crystal & symmetry & case & lab value & functional & remark & result \\
\hline
Pt$_4$SiSn$_3$Ti$_4$ & P-43m, #215 & - & - & LDA & - & calculated E$_{gap}$ 0.84 eV \\
BeMg$_2$S$_3$ & Cc, #9 & [010], [001] shear strain component = +1.5% & - & r2SCAN+D3(BJ) & - & energy relative to the unstrained structure 0.507 meV atom⁻¹; σ$_{shear}$ 0.561 GPa \\
γ′-GaSe & R-3m, #166 & under biaxial strain of -1.5% in the (0001) plane & unstrained GaSe (ε): band gap = 2.0 eV (298 K, direct) & HSEsol & - & calculated E$_{gap}$ 2.03 eV \\
CuGa$_2$LiS$_4$ & I-4, #82 & - & - & HSE06 & - & ω$_{max}$(Γ) of the simulation cell 393.6 cm⁻¹ \\
HfInTiZn & P4mm, #99 & under biaxial strain of +1.2% in the (001) plane & - & r2SCAN & - & D(E) averaged from about 0.2 eV below to about 0.2 eV above E$_F$ 0.945 states/eV per atom; mean carrier speed at the Fermi energy 2.572 10⁵ m/s; energy relative to the unstrained structure 1.904 meV atom⁻¹; average in-plane stress (σ$_{xx}$ + σ$_{yy}$)/2 (tensile > 0) 1.173 GPa \\
Al2Se2Te & Immm & - & - & PBEsol & - & average volume per atom 23.6 Å^3/atom \\
AsIn$_6$NP$_4$ & P3m1, #156 & - & - & PBEsol & - & Hill shear modulus 29.04 GPa; VRH Young's modulus 76.34 GPa; c$_{11}$ 109.7 GPa; c$_{12}$ 49.00 GPa; c$_{13}$ 42.24 GPa; c$_{33}$ 131.7 GPa \\
NbTa2W3 & Cmm2 & - & - & HSE06 & - & average volume per atom 16.8 Å^3/atom \\
CuIr$_2$Pt & P4/mmm, #123 & - & - & PBEsol & - & ρ$_{0λ}$ along c 6.715 10⁻¹⁶ Ω m²; Poisson's ratio ν$_H$ in the Hill approximation 0.318; longitudinal wave speed c$_L$ in a polycrystal 4.817 km/s; polycrystalline transverse sound velocity 2.490 km/s; Debye temperature Θ$_D$ from the average sound velocity 346.9 K \\
Zn2GeO4 & Imma & - & Zn2GeO4 (R-3): band gap = 4.68 eV & r2SCAN+D3(BJ) & - & calculated smallest direct gap 1.868 eV \\
Na8SeS3 & Pm-3m & - & - & HSE06 & doubtful: it includes the strain energy of another functional's geometry & alloy formation enthalpy from the Fm-3m parent compounds Na$_2$S and Na$_2$Se 3.606 meV atom⁻¹ \\
GeMo & P2$_1$3, #198 & - & - & PBEsol & - & electrical resistivity at 300 K 79.2 μΩ-cm \\